Calculations on Al(acac)Cl2(a) → AlCl2(a) + acac(a) on Al-terminated Ni2Al3(10-11) (acac: acetylacetonate) with rev-vdW-DF2 (remark: this method puts whole depositions too far uphill) yield a ΔE$_{rxn}$ (species adsorbed separately) of 0.46 eV.
With r²SCAN+rVV10, we obtain for the reaction O-H* + Sn(iPr)(NMe2)3 → O-Sn(iPr)(NMe2)2* + HNMe2 (first ligand exchange) on hydroxylated rutile SnO$_{2}$(110) (4.7 terminal OH nm⁻², 4.7 bridging OH nm⁻²) (surface cell area 1.29 nm²) (remark: not checked against measurements; other bonds change too; sensitive to the slab's thickness) an E(separated products) − E(separated reactants) of -1.11 eV, a reaction energy from separated reactants to adsorbed products, before desorption of -1.72 eV and an E$_{des}$ of the gaseous product of 0.61 eV.
With rev-vdW-DF2//r²SCAN+rVV10, we obtain for the reaction SiH(NMe2)3 → SiH(NMe2)2* + NMe2* (dissociative adsorption) on clean Si(100) with a buckled-dimer p(2×2) reconstruction (1.18 nm² surface cell) (remark: not checked against measurements; other bonds change too) a reaction energy relative to the separated reactants of -2.75 eV.
With RPBE//rev-vdW-DF2, we obtain for the step in which adsorbed CoCl$_{2}$ and adsorbed SiI$_{3}$ react to give adsorbed CoCl and adsorbed SiClI$_{3}$ on Co/Si-terminated CoSi$_{2}$(110) (remark: this method puts whole depositions too far uphill) a ΔE$_{rxn}$ (species adsorbed separately) of 0.20 eV.
Calculations on the reaction Si-O + NH3 → Si-NH2 + H-O of one molecule with one Si-O bond in TiSi$_{2}$O$_{6}$ in non-crystalline form (mean of representative bonds, n = 3) with r²SCAN on r²SCAN+rVV10 geometries (remark: the same calculation in r2SCAN+rVV10 missed its lab check on reaction energies; a learned potential made the glass; the search is unsure in glasses with a metal; at some sites the attacked bond doesn't fully break; at some sites it includes a lasting rearrangement of the glass) yield a reaction energy relative to the gas-phase molecule and the pristine glass (negative = exothermic) of 0.98 eV.
Calculations on splitting of chemisorbed Ir(CH$_{2}$CHCH) into a iridium adatom and adsorbed CH$_{2}$CHCH on Ir(100) with optB88-vdW//rev-vdW-DF2 (remark: this method puts whole depositions too far uphill) yield a ΔE$_{rxn}$ (species adsorbed separately) of -0.07 eV.
Calculations on the etch step (*O)2SiF2 + HCl(g) → (*O)SiClF2 + *OH (HCl breaking the Si-O back bond; once the site has reacted with 1 HF) on α-cristobalite SiO$_{2}$(101) with 4.9 NH$_{2}$ per nm² (1.63 nm² supercell) with r²SCAN+rVV10 (remark: not checked against measurements; the surface is metastable, as it has a lower form) yield a reaction energy from separated reactants to product of 0.49 eV and an energy change on forming the product from the separated reactants at the most favourable site identified of 0.02 eV.
With rev-vdW-DF2, we obtain for the reaction CH3NH* → CH3N* + H* on Al-terminated NiAl(100) (remark: not checked against measurements) a ΔE$_{rxn}$ (species adsorbed separately) of 0.26 eV.
With rev-vdW-DF2, we obtain for the surface dissociation step CHCCHCHCHC* + * → CCHCHCHCC* + H* on Al/Ru-terminated RuAl(110) (remark: not checked against measurements) a ΔE$_{rxn}$ (species adsorbed separately) of 0.22 eV.
With rev-vdW-DF2, we obtain for the elementary step CH$_{2}$NH* → CH$_{2}$N* + H* on the Al/Cu-terminated η2-CuAl(001) surface, with cell axes ordered b < c < a (remark: not checked against measurements) a ΔE$_{rxn}$ (species adsorbed separately) of 0.57 eV.
Calculations on the etch step (*Ge)2(*GeH)GeF + F(g) → (*Ge)(*GeH)GeF2 + *Ge• (F• breaking the Ge-Ge back bond) on Ge(100)(2×1)-H, one H atop each dimer atom (surface unit cell of 1.28 nm²) with r²SCAN+rVV10 (remark: not checked against measurements; its electronic state is in doubt) yield a minimum ΔE$_{rxn}$ over the sites sampled (separated reactants → product) of -3.17 eV.
With r²SCAN+rVV10//rev-vdW-DF2, we obtain for dissociation of adsorbed AlH(CH$_{3}$O) into Al(CH$_{3}$O)* and H* on Al-terminated ZrAl$_{3}$(110) (D0₂₃ structure) (remark: this method puts whole depositions too far uphill) a ΔE$_{rxn}$ (species adsorbed separately) of 0.38 eV.
With r²SCAN+rVV10//rev-vdW-DF2, we obtain for dissociation of adsorbed NiCl$_{2}$ into NiCl* and Cl* on Ni-terminated δ-Ni$_{2}$Si(100) (lattice parameters b < a < c) bearing 5.7 I atoms per nm² (1.05 nm² surface supercell) (remark: this method puts whole depositions too far uphill; it may split as it lands) a ΔE$_{rxn}$ (species adsorbed separately) of -0.27 eV.
Calculations on the reaction Ta(NH3)(Cp)* → Ta(NH3)* + (Cp)* on N-terminated ε-TaN(10-11) with optB88-vdW//rev-vdW-DF2 (remark: this method puts whole depositions too far uphill) yield a ΔE$_{rxn}$ (species adsorbed separately) of 0.66 eV.
With HSE06-D3(BJ)//r²SCAN+rVV10, we obtain for the reaction O-H* + Ga(NMe2)3 → O-Ga(NMe2)2* + HNMe2 (first ligand exchange) on hydroxylated β-Ga2O3(010), with 5.8 terminal OH and 5.8 bridging OH per nm² (1.37 nm² cell) (remark: not checked against measurements; a surface atom is also pulled from its site; other bonds change too) an E(separated products) − E(separated reactants) of -1.71 eV and an E$_{des}$ of the gaseous product of -0.01 eV.
With RPBE//rev-vdW-DF2, we obtain for the dissociation of adsorbed CCHCHC into adsorbed CHCHC and adsorbed carbon on the Si-terminated hexagonal MoSi$_{2}$(10-11) surface (remark: not checked against measurements) a ΔE$_{rxn}$ (species adsorbed separately) of -0.12 eV.
With rev-vdW-DF2 on r²SCAN+rVV10 geometries, we obtain for the reaction Si-O + HBr → Si-Br + H-O of one molecule with one Si-O bond in Si$_{4}$O$_{5}$N$_{2}$ in non-crystalline form (minimum over the sampled bonds of this type) (remark: the same calculation in r2SCAN+rVV10 missed its lab check on reaction energies; a learned potential made the glass) a reaction energy relative to the gas-phase molecule and the pristine glass (negative = exothermic) of -0.43 eV.
With optB88-vdW//rev-vdW-DF2, we obtain for the reaction SiH2Cl2* → SiH2Cl* + Cl* on Si-terminated tetragonal WSi2(112) precovered with 4.8 CH3 per nm² (1.24 nm² cell) (remark: not checked against measurements; the surface itself rearranges; the layer rearranges into a higher form than its reference, and a lower one may exist) a ΔE$_{rxn}$ (species adsorbed separately) of 0.36 eV.
Calculations on the reaction In-O + H2S → In-SH + H-O of one molecule with one In-O bond in In$_{2}$O$_{3}$ in non-crystalline form (one 2.32 Å In–O bond selected for low product energy, attacked In with 5 O neighbours, leaving O with 4 In neighbours at 90°, 105° and 135° to the bond) with rev-vdW-DF2 on r²SCAN+rVV10 geometries (remark: the same calculation in r2SCAN+rVV10 missed its lab check on reaction energies; a learned potential made the glass; other bonds change too; the search is unsure in glasses with a metal; the molecule falls apart with no barrier; includes a lasting rearrangement of the glass) yield a reaction energy relative to the gas-phase molecule and the pristine glass (negative = exothermic) of 1.13 eV.
With PBE0-D3(BJ) on r²SCAN+rVV10 geometries, we obtain for the reaction Sc-O + HF → Sc-F + H-O of one molecule with one Sc-O bond in Sc$_{2}$O$_{3}$ in non-crystalline form (at one 2.45 Å bond picked as typical, with the attacked Sc bonded to 7 O, and the leaving O to 5 Sc at angles of 89°, 89°, 92° and 155° to the bond) (remark: the same calculation in r2SCAN+rVV10 missed its lab check on reaction energies; a learned potential made the glass; other bonds change too; the search is unsure in glasses with a metal; the molecule falls apart with no barrier; the attacked bond doesn't fully break) a reaction energy relative to the gas-phase molecule and the pristine glass (negative = exothermic) of 0.09 eV.
Calculations on the dissociation of adsorbed CCHCHC(O)CCHCHC into adsorbed CCHCHCCCHCHC and O on Pt(111) with RPBE//rev-vdW-DF2 (remark: not checked against measurements) yield a ΔE$_{rxn}$ (species adsorbed separately) of 0.23 eV.
With RPBE//rev-vdW-DF2, we obtain for the surface dissociation step Hf(NH$_{3}$)Br$_{3}$* + * → Hf(NH$_{3}$)Br$_{2}$* + Br* on Hf/N-terminated HfN(100) (remark: this method puts whole depositions too far uphill) a ΔE$_{rxn}$ (species adsorbed separately) of -0.18 eV.
With RPBE//rev-vdW-DF2, we obtain for SiH$_{2}$Cl$_{2}$* → SiHCl$_{2}$* + H* on CoSi(100) (Co/Si-terminated) with 0.6 nm⁻² of preadsorbed 1,4-diisopropyl-1,4-diazabutadiene (1.56 nm² cell, iPr-dad: 1,4-diisopropyl-1,4-diazabutadiene) (remark: not checked against measurements; an adsorbed state may be short-lived) a ΔE$_{rxn}$ (species adsorbed separately) of 0.25 eV.
Calculations on the surface dissociation step TiI$_{2}$* + * → TiI* + I* on Si/Ti-terminated Ti$_{5}$Si$_{3}$(0001) with rev-vdW-DF2 (remark: this method puts whole depositions too far uphill; the program warned about an electronic state) yield a ΔE$_{rxn}$ (species adsorbed separately) of -0.55 eV.
Calculations on the reaction SiH3* → SiH2* + H* (decomposition of an adsorbed fragment; the group's H moves to a surface N atom that is two bonds from its site, and its Si atom bonds to a surface In atom that is three or more bonds from its site) at two bonded surface atoms (In-H and N-SiH3) on otherwise bare InN(10-10) (surface cell area 1.61 nm²) with RPBE//r²SCAN+rVV10 (remark: not checked against measurements) yield a ΔE to the best-site product found of -1.02 eV.
With RPBE//rev-vdW-DF2, we obtain for the reaction Zr(CH3O)(MeCp)(CH3)* → Zr(CH3O)(MeCp)* + CH3* on Si-terminated ZrSi2(021) (axes c < a < b) (remark: this method puts whole depositions too far uphill) a ΔE$_{rxn}$ (species adsorbed separately) of -1.17 eV.
Calculations on the etch step (*N)2SiF2 + PF3(g) → (*N)SiF3 + *N(PF2) (PF3 breaking the Si-N back bond; once the site has reacted with 1 HF; the site also has a dative bond to *NH2) on NH$_{2}$/NH-terminated β-Si$_{3}$N$_{4}$(0001) (6.0 NH$_{2}$/nm², 6.0 NH/nm²) (1.50 nm² supercell) with HSE06-D3(BJ)//r²SCAN+rVV10 (remark: not checked against measurements; other bonds change too) yield a reaction energy from separated reactants to product of 1.02 eV and an energy change on forming the product from the separated reactants at the most favourable site identified of 0.36 eV.
With RPBE//rev-vdW-DF2, we obtain for the reaction N2H4* + O* → NH2NH* + OH* on Ru(0001) precovered with 5.9 O per nm² (1.02 nm² cell) (remark: not checked against measurements) a ΔE$_{rxn}$ (species adsorbed separately) of 0.00 eV.
With optB88-vdW//rev-vdW-DF2, we obtain for the reaction N2* → 2 N* on Si-terminated NbSi2(10-12) precovered with 5.9 N per nm² (1.53 nm² cell) (remark: not checked against measurements; the surface itself rearranges; the layer rearranges into a lower form than its reference) a ΔE$_{rxn}$ (species adsorbed separately) of -1.32 eV.
Calculations on the reaction TiCpCl2* → TiCpCl* + Cl* on Si-terminated TiSi(210) (axes b < c < a) with r²SCAN+rVV10//rev-vdW-DF2 (remark: this method puts whole depositions too far uphill) yield a ΔE$_{rxn}$ (species adsorbed separately) of 0.32 eV.
With optB88-vdW//rev-vdW-DF2, we obtain for dissociation of adsorbed CuI into Cu and I on the Al-terminated (001) surface of θ-CuAl$_{2}$ at a precoverage of 15.7 Al adatoms per nm² (1.46 nm² surface supercell) (remark: this method puts whole depositions too far uphill; the surface itself rearranges; it may split as it lands; an adsorbed state may be short-lived) a ΔE$_{rxn}$ (species adsorbed separately) of -0.17 eV.
With HSE06-D3(BJ)//r²SCAN+rVV10, we obtain for the ligand transfer O* + NbF5 → O-NbF4* + F*, which hands F to a top Al atom (originally bonded to 3 O) on bare amorphous Al2O3 (1.11 nm² cell) (remark: not checked against measurements; one patch of a glass that a learned potential made; the ligand ends on another atom) a minimum ΔE$_{rxn}$ over the sites sampled (separated reactants → product) of -3.62 eV.